monoclinic Rh7Cr3 (space group C2/m, monoclinic) by r²SCAN -> ρ_calc 10.71 g cm⁻³, ΔE vs. competing phases 66 meV per atom, cohesive energy 4.94 eV per atom, N(EF) 1.06 per eV per atom
triclinic Sn8NiZn7Cu16S32 (space group P1, triclinic) by r²SCAN -> largest local moment 1.25 Bohr magnetons, Js 0.00 T, FM stabilisation energy against the most favourable competing order -2 meV per magnetic atom
orthorhombic GaLaOS2 (space group Pbcm, orthorhombic) by r2SCAN+rVV10 -> net spin moment 0.0 μB per atom
HfZr3N2 (space group P-3m1), dilute Ta solute by r²SCAN -> solution energy of Ta 0.48 eV, solution energy of Ta referenced to its chemical potential at saturation 0.48 eV, V(cell with one Ta solute) − V(pristine cell) -4.3 Å3
tetragonal ZnCu2Ho2 (space group P4/mbm, tetragonal), (201) surface plane by RPBE -> H adsorption energy (RPBE) -0.641 eV, ΔE_ads(CO) at the RPBE level -1.09 eV, RPBE ΔΔE_ads (H − CO) 0.45 eV
orthorhombic La4N3F (space group Cmmm, orthorhombic), (110) surface plane by r²SCAN -> surface formation energy 1.0 J/m²
orthorhombic Cs2SeS (space group Imm2, orthorhombic) by TASK -> computed Eg^dir − Eg (TASK) 0.20 eV
monoclinic FePO4 (space group P2_1/c, monoclinic) by r2SCAN+U -> ρ_calc 3.01 g cm⁻³, ΔE vs. competing phases 11 meV per atom [experimental value: density = 3.049 g/cm³ (γ, crystal structure)]
Hf3ZrN (space group Cm) by r²SCAN -> E_form -0.8 eV per atom
Ca3Mg4Ga4 (space group Immm) by r²SCAN -> net spin moment 0.0 μB per atom
TiAl3-type Ga3Ta, (112) surface plane by r²SCAN -> surface formation energy 1.2 J/m²
monoclinic Mn3As2 (space group C2/m, monoclinic), (001) surface plane by r²SCAN -> surface formation energy 0.9 J/m²
monoclinic Sc3SiSe2 (space group C2/c, monoclinic) by r²SCAN -> cell volume per atom 20 A^3/atom
rhombohedral Sn2CdAs2 (space group R-3m, rhombohedral) by HSE06 with spin-orbit coupling -> computed Eg 0.0 eV
tetragonal Al2Hf3 (space group P4_2/mnm, tetragonal) by r²SCAN -> E_form -0.4 eV per atom
mullite-type Ga4Bi2O9 by NEVPT2 -> vertical excitation energy to the ⁴T2 state of Cr(III) 2.226 eV, E(⁴T_1(F)) of Cr³⁺ 3.25 eV
monoclinic SnHgAg2Te3S (space group Cm, monoclinic) by r²SCAN -> computed Eg^dir 0.16 eV
SiBr2Cl2 (space group C2/c) by r2SCAN+rVV10 -> shear modulus μ 4 GPa, tensile modulus 11 GPa
cation-ordered orthorhombic TiZnN2 by derived from a search for surface states (r2SCAN+rVV10) (remark: may differ on a face or cut of like energy) -> bulk bandgap retention at the surface with a semilocal functional 63 %
rhombohedral Ge2TeSe (space group R3m, rhombohedral), (11-20) surface plane by r2SCAN+rVV10 -> surface formation energy 0.5 J/m²
Ba2AlGe2 (space group C2/m) by r²SCAN (remark: the magnetic order is undecided) -> largest local moment 0.04 Bohr magnetons, Js 0.02 T, magnitude of the spin polarization at the Fermi level 41 %
orthorhombic CdBa2Se3 (space group Pnma, orthorhombic) by HSE06 with spin-orbit coupling where it matters, at 300 K -> density of states effective mass of holes calculated with the HSE06 hybrid functional 0.87 m_0
α-ZrBaF6 by r2SCAN+rVV10 -> compression modulus 59 GPa
orthorhombic InNi2Y2 (space group Cmmm, orthorhombic) by r²SCAN -> cell volume per atom 20 A^3/atom